| Compound | Space group | System | Method | Remark | Result |
|---|---|---|---|---|---|
| α-PbO2-type polymorph of TiO2 with 1 substitutional Be (Ti site) and 1 O vacancy per 8 TiO2 units | - | lowest arrangement found, stress-free | DFT-PBEsol | the same calculation in r2SCAN+rVV10 missed its lab check; the α-PbO2-type cell is partly reconstructed; these methods wrongly put other TiO2 phases below rutile; the α-PbO2-type cell's phonons weren't tested | relative energy (rutile = 0) -18.2 meV per formula unit |
| H-terminated 4H-SiC(11-20) | - | reaction SiH3(g) + H* → SiH4(g) (abstraction by a radical) at a surface Si atom, 1.07 nm² cell | transition-state theory on RPBE//r2SCAN+rVV10 | r2SCAN+rVV10 missed its lab check on barriers; a barrierless path may exist | log₁₀ of the rate of crossing the barrier from the gas, per free site, in s⁻¹, at p = 1 Torr and T = 1100 °C 4.5 |
| H-covered Si(001)-2×1 | - | reaction GaCH3(g) + H* → GaH(CH3)* (insertion in a surface bond) at a surface Si atom, 2.36 nm² cell | r2SCAN+rVV10 | its k-points omit Γ, so the gap may be too wide | vacuum-referenced highest occupied level of the unreacted slab -5.38 eV; slab ε_LUMO referenced to the vacuum level (before reaction) -3.40 eV |
| pair of neutral V and Hg atoms in vacuum | - | lowest electronic state found, head-on collision, by centre-of-mass energy | scalar-relativistic MP2 | not checked against measurements | classical turning point at 1 eV 2.208 angstrom; classical turning point at 3 eV 1.997 angstrom; classical turning point at 10 eV 1.709 angstrom; classical turning point at 30 eV 1.421 angstrom; classical turning point at 100 eV 1.123 angstrom |
| the gas-phase ion-pair formation e⁻ + SF4Br → SF3Br⁺ + F⁻ + e⁻ | - | - | ωB97M-V//ωB97X-D3(BJ) | not checked against measurements; a species has a lower, rearranged form; the neutral has a lower form | thermodynamic energy threshold E_thr at 0 K 7.73 eV |
| a free-standing (110) film of 8 cation layers cut from monoclinic (P21/c) Hf0.5Zr0.5O2 | - | Hf and Zr in alternate planes, at -3% biaxial strain, bare | r2SCAN+rVV10 | not checked against measurements | effective coordination number (ECN) in cation layer 1, counting from the face with higher E_vac 5.4; effective coordination number (ECN) in cation layer 2, counting from the face with higher E_vac 6.6; effective coordination number (ECN) in cation layer 3, counting from the face with higher E_vac 6.8; effective coordination number (ECN) in cation layer 4, counting from the face with higher E_vac 6.7; effective coordination number (ECN) in cation layer 5, counting from the face with higher E_vac 6.8; effective coordination number (ECN) in cation layer 6, counting from the face with higher E_vac 6.8 |
| amorphous In-Ga-Zn-O (In:Ga:Zn = 2:1:1) | - | In atom (bonded to 6 O at 2.11 to 2.43 Å), defect-free, quenched sample 7 | DFT (r2SCAN) | such values missed their lab check, which had only other elements; a learned potential made the glass | C_Q(¹¹⁵In) -138 MHz; η (EFG) 0.29 |
| otherwise H-covered Si(001)-2×1, with its top three layers of Ge | - | reaction Cl* + H* → HCl(g) (recombinative desorption; both atoms leave one Ge atom) with both atoms from the first of two neighbouring top atoms that aren't dimerised (GeH-Cl and GeH-H), 2.36 nm² cell | ωB97M-V//r2SCAN+rVV10 | r2SCAN+rVV10 missed its lab check on barriers | activation energy 2.14 eV; E_a,rev (from adsorbed products) 0.77 eV |
| Si(NH2)2(NHSiH3)2 + H2O → SiH3(NH2) + Si(OH)(NH2)2(NHSiH3) (in water) | - | undissociated molecules at 1 mol/L in pure water, no explicit solvent | ωB97M-V/SMD//B3LYP-D4 | checked against only a few measurements | ΔG of reaction (25 °C) -39.1 kJ/mol; E_el(products) − E_el(reactants) -22.1 kJ/mol |
| alpha-GeSe | Pnma | In on Ge's site | DD-RSH-CAM | a charge may not be stable; this method missed its lab check | highest stable charge q 1 e; lowest thermodynamically stable charge state -1 e |
| amorphous Si3N4 with 4.3 NH2 and 4.3 NH per nm² | - | Si atom (bonded to 3 Cl and Si, and to N of the surface) of intact adsorbed Si2Cl6, coverage 0.86 per nm² | HSE06 ΔSCF on r2SCAN+rVV10 geometries | not checked against measurements; one small patch, and a learned potential made the glass; the surface is metastable, as it has a lower form | Si 2p3/2 binding energy minus that of Si bonded to 3 Cl and Si in gaseous Si2Cl6 -2.53 eV |
| an O vacancy near the interface of Al2O3 on Si(001) | - | 2.8 Å into the amorphous Al2O3 from interface 1, the upper (001) face of Si against Al2O3, at a site bonded to 3 Al, Fermi level at the VBM of Si, against O2 molecules | HISS | one site in one model; not checked against measurements | E_form(q = 0) 6.95 eV |
| the reaction Al(CH3CH(CH2)CH3)3F* → Al(CH3CH(CH2)CH3)3* + F* on Al/Ir-terminated IrAl(110) | - | - | optB88-vdW//rev-vdW-DF2 | this method puts whole depositions too far uphill; a bond is so stretched that an adsorbate may be little more than its pieces | energy change of the surface reaction, each species adsorbed on its own 0.72 eV |
| reaction [Cu(H2O)6]²⁺ + NH3 ⇌ [Cu(NH3)(H2O)4]²⁺ + 2 H2O in aqueous solution | - | - | LC-ωPBE-D3(BJ)/SMD//B3LYP-D4 with no outer waters | the same calculation in ωB97M-V/SMD missed its lab check; the method's mean absolute error on like measurements is 8.8 log units | common logarithm of the equilibrium binding constant at 25 °C 9.8 |
| amorphous SiO2 with 4.1 OH per nm² | - | O atom (in C7H6O; bonded to C, and to Si of the surface; accepting an H bond from O) of reacted benzaldehyde (inserted into a surface Si-O bond), coverage 0.69 per nm² | r2SCAN on r2SCAN+rVV10 geometries | one small patch, and a learned potential made the glass; the surface is metastable, as it has a lower form; other products may be lower | ground-state partial charge on O from Bader analysis -1.38 e; Bader charge of O with the core hole (hole charge included) -0.80 e; screening electrons gained by the adsorbate with the core hole (Bader count, which overstates charge transfer) 0.26 |
| wurtzite AlN with Mg on 8.33% of the cation sites and O on 8.33% of the anion sites | - | stress-free, one quasi-random Al44Mg4N44O4 cell, uniform polarization reversal through the layered hexagonal structure | DFT (LDA) | - | spontaneous polarisation along c, taken as half the switched charge 129.6 μC cm⁻² |
| CH2C(O)O adsorbate on Mo(321) | - | - | rev-vdW-DF2 | - | q_Bader(ads) -1.41 e; adsorption-induced work function shift Δφ for a surface area of 1.11 nm² per adsorbate 0.23 eV; highest harmonic vibrational frequency of the adsorbate 2629 1/cm |
| gas-phase dissociative ionization e⁻ + n-Si4H10 → SiH3SiH2SiH2SiH2⁺ (rearranged) + H + 2 e⁻ | - | parent molecule: tetrasilane | CCSD(T)//ωB97X-D3(BJ) | not checked against measurements | thermodynamic energy threshold E_thr at 0 K 10.22 eV |
| In-Ga-O in the amorphous phase (In:Ga at. ratio 3:1) | - | Ga atom (bonded to 4 O; to 5 O without the defect; 3.27 Å from the defect) at an O vacancy holding one H (charge +1; as H on metal; the missing O was bonded to 4 In; nearest metals In at 2.1 Å, In at 2.2 Å, In at 2.3 Å, In at 3.0 Å and Ga at 3.3 Å) | DFT (r2SCAN) | such values missed their lab check; a learned potential made the glass; the sign means little, as η is near 1 | ⁷¹Ga quadrupolar coupling constant C_Q 14.0 MHz; η (EFG) 0.95 |
| reaction AlH3(N(CH3)3)* → AlH3* + N(CH3)3* on Al-terminated θ-CuAl2(001) precovered with 21.9 Cu per nm² | - | 1.46 nm² cell | harmonic transition-state theory on r2SCAN+rVV10//rev-vdW-DF2 | the same calculation in rev-vdW-DF2 missed its lab check on clean surfaces' barriers; the surface itself rearranges; the layer rearranges into a lower form than its reference; an adsorbed state may be short-lived; it may split as it lands; the layer has a lower arrangement that the search missed; the barrier may be far too high, as the path may not begin at the reactant's lowest pose; counts from the reactant's rearranged layer; the top may be too high, as its layer is in a higher form than the reactant's; the layer is metastable; may be too fast, as any rise to the separated fragments isn't counted | log10 of the forward rate constant in s⁻¹ at 200 °C 6.2; log10 of the forward rate constant in s⁻¹ at 300 °C 7.6; log10 of the forward rate constant in s⁻¹ at 400 °C 8.6 |
| bare ruthenium(0001) | - | reaction MoOF4 → MoOF3* + F*, 1.01 nm² cell, gas at 10 Pa | transition-state theory on optB88-vdW//r2SCAN+rVV10 | r2SCAN+rVV10 missed its lab check on sticking probabilities; a higher saddle may lie on the way; the adsorbed molecule has a nearly broken bond; the product can fall back, so it assumes a further step that takes 1 s | base-10 logarithm of the per-site net rate in s⁻¹ at 150 °C, assuming no competing reactions 2.6; base-10 logarithm of the per-site net rate in s⁻¹ at 250 °C, assuming no competing reactions 2.2; base-10 logarithm of the per-site net rate in s⁻¹ at 350 °C, assuming no competing reactions 1.9; base-10 logarithm of the per-site net rate in s⁻¹ at 450 °C, assuming no competing reactions 0.9 |
| second transition state in the aqueous cleavage of the Si-H bond of Si(GeH3)3-H (a cluster model of SiGe) by F⁻ | - | 3 further explicit waters, etchant at 1 mol/L, associative path; at this point: Si-H breaks and H transfer | ωB97M-V/SMD//B3LYP-D4 | - | Wiberg bond order between the central Si and the leaving H 0.15; intrinsic atomic orbital partial charge on the central silicon atom 0.60 e; partial charge on the leaving hydrogen from intrinsic atomic orbital analysis -0.24 e |
| clean (111) surface of rhodium | - | surface Rh atom (bonded to 9 Rh, and to O of the adsorbate; 0.1 Å above the adsorbate-free surface's top heavy atom) beside reacted AlMe2(OiPr) (split into C4H10AlO (on Rh) and CH3 (on Rh)), coverage 1.01 per nm² | RPBE ΔSCF on r2SCAN+rVV10 geometries | its lab check passed, but had no case like this; other products may be lower | Fermi-referenced Rh 3d5/2 XPS binding energy calibrated to a single measured peak 307.05 eV; Rh 3d5/2 CLS relative to the substrate component -0.17 eV |
| ordered Sc0.125Al0.875N | #8 | barium-on-scandium substitution (Ba_Sc), an ordered alloy | r2SCAN with HSE06 band edges + a polaron self-interaction correction | this method missed its lab check on levels | ZPL energy for electron capture by the 0 charge state 3.19 eV; reorganisation energy λ for electron capture by a centre of charge 0 0.74 eV; mean phonon energy E_ph for capture of an electron by the 0 charge state 66 meV; Huang–Rhys factor (lower bound) for electron capture in the 0 charge state 11.2; classical energy barrier to non-radiative electron capture by the defect in charge state 0 2.03 eV; spectral width of the emission at T = 300 K (e⁻ capture, initial q = 0) 0.56 eV |